DFT results

Calculations on interstitial Co in OH-containing a-SiO$_2$ at one OH group per six Si (q = 0 e, averaged over the simulation cells) with r2SCAN (remark: the glass is a bond-switching model; a saddle is unconfirmed) yield a Q$_{Bader}$(Co) at the saddle point of the migration path of 1.08 e, a net spin moment at the migration saddle point of 3 μ_B, a d$_{min}$(Co–X), X = any atom, migration saddle point of 1.53 Å and an E$_{strain}$(TS) of the amorphous host, migration of 7.05 eV.
With r2SCAN, we obtain for Co on Si's site in RhSi in Pnma a partial charge on cobalt from Bader analysis of 0.37 e, a Co site moment, m(Co) of 2.16 μ_B, a relaxation volume of 0.7 Å3, a minimum Co-Rh distance of 2.49 Å and a minimum Co-Si distance of 2.49 Å.
Calculations on an extra Co atom in densified amorphous SiO2 (charge +1, mean over cells) with r2SCAN (remark: the glass is a bond-switching model) yield a Bader charge of Co in the initial state of the migration of 0.83 e, a M$_{tot}$ at the migration IS of 2 μ_B, a first-neighbor distance of Co at the starting point of the migration path of 2.17 Å and a distortion energy of the amorphous matrix in the initial state of migration of 0.51 eV.
Calculations on interstitial Co in amorphous Ge$_2$As$_3$Se$_5$ (q = +1 e, averaged over the simulation cells) with r2SCAN (remark: a learned potential made the glass; the guest binds to a flaw of the glass in some cells) yield a Bader charge of Co in the initial state of the migration of 0.54 e, a M$_{tot}$ at the migration IS of 2 μ_B, a first-neighbor distance of Co at the starting point of the migration path of 2.38 Å and a distortion energy of the amorphous matrix in the initial state of migration of 0.39 eV.
With r²SCAN on r²SCAN+rVV10 geometries, we obtain for a Co atom (in C5H5Co; bonded to 5 C, and to 4 W of the surface) of the adsorbed product of the step Co(C5H5)(CO)* → Co(C5H5)* + CO* (earlier: CoCp(CO)2 dissociates at its bond to CO) on clean W(110) surface (adsorbate coverage of 0.88 per nm²) (remark: the product may have lower forms) a Bader charge on Co in the ground state of -0.15 e, a Q$_{Bader}$ of Co (final state, incl. core-hole charge) of -0.15 e and a core-hole-induced increase in the adsorbate's Bader electron count (overestimates CT) of 0.96.